Computed values

Au₄Cu₄Ga (I4/mmm) was studied in DFT (r2SCAN), where its mean net atomic charge of Cu from Bader analysis equals 0.22 e, its mean net atomic charge of Au from Bader analysis equals -0.41 e and its mean net atomic charge of Ga from Bader analysis equals 0.76 e. Within DFT (r2SCAN), FeGaNiTi (F4̄3m) is found to have a mean net atomic charge of Ti from Bader analysis of 1.33 e, a mean net atomic charge of Fe from Bader analysis of -0.46 e, a mean net atomic charge of Ni from Bader analysis of -0.75 e and a mean net atomic charge of Ga from Bader analysis of -0.12 e. CuGeNiS₄ (Imma) was studied in DFT (r2SCAN), where its mean net atomic charge of Cu from Bader analysis equals 0.60 e, its mean net atomic charge of Ni from Bader analysis equals 0.81 e, its mean net atomic charge of Ge from Bader analysis equals 1.41 e and its mean net atomic charge of S from Bader analysis equals -0.71 e. Ir₂NiZn₃ (Cmmm) was studied in DFT (r2SCAN), where its mean net atomic charge of Ni from Bader analysis equals -0.06 e, its mean net atomic charge of Ir from Bader analysis equals -0.73 e and its mean net atomic charge of Zn from Bader analysis equals 0.51 e. Within DFT (r2SCAN), K₂N₆U₃ (C2/m) is found to have a mean net atomic charge of K from Bader analysis of 0.81 e, a mean net atomic charge of U from Bader analysis of 2.42 e and a mean net atomic charge of N from Bader analysis of -1.48 e. Within r2SCAN+rVV10, hexagonal Rb3Sb (P63/mmc) is found to have a mean net atomic charge of Rb from Bader analysis of 0.67 e and a mean net atomic charge of Sb from Bader analysis of -2.02 e. Within r2SCAN+rVV10, Cd₂Cl₇Cs₂K (I4/mmm) is found to have a mean net atomic charge of Cs from Bader analysis of 0.87 e, a mean net atomic charge of K from Bader analysis of 0.90 e, a mean net atomic charge of Cd from Bader analysis of 1.23 e and a mean net atomic charge of Cl from Bader analysis of -0.73 e. Within DFT (r2SCAN), Ca₂RhZn₆ (P3̄m1) is found to have a mean net atomic charge of Ca from Bader analysis of 1.36 e, a mean net atomic charge of Rh from Bader analysis of -1.16 e and a mean net atomic charge of Zn from Bader analysis of -0.26 e. Fe₃IrO₁₂Sr₄ (P4/m) was studied in r2SCAN+U, where its mean net atomic charge of Sr from Bader analysis equals 1.63 e, its mean net atomic charge of Fe from Bader analysis equals 1.94 e, its mean net atomic charge of Ir from Bader analysis equals 2.27 e and its mean net atomic charge of O from Bader analysis equals -1.22 e. C₁₃H₁₅ClMoO₃ (P1̄) was studied in r2SCAN+rVV10, where its mean net atomic charge of Mo from Bader analysis equals 1.51 e, its mean net atomic charge of H from Bader analysis equals 0.04 e, its mean net atomic charge of C from Bader analysis equals 0.16 e, its mean net atomic charge of O from Bader analysis equals -1.19 e and its mean net atomic charge of Cl from Bader analysis equals -0.62 e. CaSn₆Ta₆ (P6/mmm) was studied in DFT (r2SCAN), where its mean net atomic charge of Ca from Bader analysis equals 1.32 e, its mean net atomic charge of Ta from Bader analysis equals 0.44 e and its mean net atomic charge of Sn from Bader analysis equals -0.66 e. Within r2SCAN+rVV10, Cl₅Li₂Pd (Cmcm) is found to have a mean net atomic charge of Li from Bader analysis of 0.91 e, a mean net atomic charge of Pd from Bader analysis of 0.91 e and a mean net atomic charge of Cl from Bader analysis of -0.55 e. Er2Mo2C3 (C2/m) was studied in DFT (r2SCAN), where its mean net atomic charge of Er from Bader analysis equals 1.65 e, its mean net atomic charge of Mo from Bader analysis equals 0.90 e and its mean net atomic charge of C from Bader analysis equals -1.71 e. Within DFT (r2SCAN), Al₂MgPd₂ (P4/mbm) is found to have a mean net atomic charge of Mg from Bader analysis of 1.54 e, a mean net atomic charge of Pd from Bader analysis of -2.35 e and a mean net atomic charge of Al from Bader analysis of 1.58 e. CrO₄Ta (Cmmm) was studied in r2SCAN+U, where its mean net atomic charge of Cr from Bader analysis equals 1.94 e, its mean net atomic charge of Ta from Bader analysis equals 3.05 e and its mean net atomic charge of O from Bader analysis equals -1.25 e. Within r2SCAN+U, LaVF5 (C2/c) is found to have a mean net atomic charge of La from Bader analysis of 2.38 e, a mean net atomic charge of V from Bader analysis of 1.64 e and a mean net atomic charge of F from Bader analysis of -0.80 e. Within DFT (r2SCAN), MAX-phase CGaNb₂ is found to have a mean net atomic charge of Nb from Bader analysis of 1.28 e, a mean net atomic charge of Ga from Bader analysis of -0.69 e and a mean net atomic charge of C from Bader analysis of -1.87 e. Within DFT (r2SCAN), BaMgIn2Ge (Imm2) is found to have a mean net atomic charge of Ba from Bader analysis of 1.23 e, a mean net atomic charge of Mg from Bader analysis of 1.42 e, a mean net atomic charge of In from Bader analysis of -0.62 e and a mean net atomic charge of Ge from Bader analysis of -1.41 e. Al₉Rh₂Y (I4₁/amd) was studied in DFT (r2SCAN), where its mean net atomic charge of Y from Bader analysis equals 1.60 e, its mean net atomic charge of Rh from Bader analysis equals -4.56 e and its mean net atomic charge of Al from Bader analysis equals 0.83 e. Co₂N (P3̄1m) was studied in DFT (r2SCAN), where its mean net atomic charge of Co from Bader analysis equals 0.62 e and its mean net atomic charge of N from Bader analysis equals -1.24 e. Within DFT (r2SCAN), Al₇Ba₂Sn (P4̄m2) is found to have a mean net atomic charge of Ba from Bader analysis of 1.18 e, a mean net atomic charge of Al from Bader analysis of -0.16 e and a mean net atomic charge of Sn from Bader analysis of -1.23 e. BaCs₂F₁₂Zn₃ (R3̄m) was studied in DFT (r2SCAN), where its mean net atomic charge of Cs from Bader analysis equals 0.95 e, its mean net atomic charge of Ba from Bader analysis equals 1.75 e, its mean net atomic charge of Zn from Bader analysis equals 1.68 e and its mean net atomic charge of F from Bader analysis equals -0.72 e. Ni7Ga (Fm-3m) was studied in DFT (r2SCAN), where its mean net atomic charge of Ni from Bader analysis equals -0.06 e and its mean net atomic charge of Ga from Bader analysis equals 0.44 e. Within DFT (r2SCAN), Ag₆AlY₂ (P3̄m1) is found to have a mean net atomic charge of Y from Bader analysis of 1.73 e, a mean net atomic charge of Ag from Bader analysis of -0.74 e and a mean net atomic charge of Al from Bader analysis of 1.00 e.